gaseous MoO2Cl(OtBu)⁻, doublet, anion of: (tert-butoxo)chlorodioxomolybdenum; ωB97X-D3(BJ); maximum O–Mo–O valence angle: 117 °